Calculated properties

The C_Si-O_i associate in diamond cubic Si (charge 0, Cs symmetry, local vibrational mode: the 5th highest of 5) was studied in r2SCAN, where its harm. freq. equals 576 cm^-1 and its harmonic frequency with ¹³C substituted for ¹²C at the defect C atom equals 559 cm^-1.
Within PBEsol, the band of the bend of OH bonded to Si (mixed with the Si-O stretch of OH bonded to Si; the higher in wavenumber of 2 such; one mode per cell) at the reacting site after the step O-H* + SiH2I2 → O-SiH2I* + HI on hydroxylated α-cristobalite SiO2(101) (single silanols, 4.9 OH/nm²) (1.6 nm² cell) (remark: such values missed their lab check in r2SCAN+rVV10; the product may have lower forms) is found to have a harm. freq. of 890 cm^-1.
Nb on Hf's site next to interstitial H in monoclinic HfO2 [P21/c] (charge 0, C1 symmetry, local vibrational mode: the highest of 3, mainly a stretch of Nb-H) was studied in HSE06 at r2SCAN's lattice, where its harm. freq. equals 1991 cm^-1.
The band of the C-O stretch of CO bonded to Mo (the lower in wavenumber of 2 such; 4 modes per cell) at the reacting site after the step Mo(CO)6 → Mo(CO)5* + CO on β-Si3N4(0001) with 6.0 NH2/nm² and 6.0 NH/nm² (1.5 nm² cell) was studied in r2SCAN+rVV10 (remark: such values missed their lab check in r2SCAN+rVV10; the product may have lower forms), where its mean harmonic wavenumber weighted by IR intensity equals 2014 cm^-1 and its ω_harm (D in place of H) equals 2014 cm^-1.
The band of the Al-N stretch of NH2 bonded to Al (mixed with the motion of the slab's own bonds; one mode per cell) at the reacting site after the step N-H* + MoO2Cl2 → N-MoO2Cl* + HCl on AlN(10-10), with one NH2 on each top Al and one H on each top N (0.9 nm² cell) was studied in PBEsol (remark: the product may have lower forms), where its harm. freq. equals 713 cm^-1.